formula  symmetry  theory  result
LaNOSr  P4/mmm  a calculation of effective masses (r2SCAN on HSE06's structure, without spin-orbit coupling)  energy separation between the VBM and the opposite-spin valence band edge 0.00 eV; direction-averaged effective mass of electrons or holes, whichever is heavier (r2SCAN) 0.65 mₑ
BiInO₃  Pna2₁  a calculation of effective masses (r2SCAN on HSE06's structure, without spin-orbit coupling)  energy separation between the VBM and the opposite-spin valence band edge 0.00 eV
double perovskite Ba₂LuO₆Sb  -  a calculation of effective masses (r2SCAN on HSE06's structure, without spin-orbit coupling)  energy separation between the VBM and the opposite-spin valence band edge 0.00 eV
HfSe₃Zn  Cmc2₁  a calculation of effective masses (r2SCAN on HSE06+D3's structure, without spin-orbit coupling)  energy separation between the VBM and the opposite-spin valence band edge 0.00 eV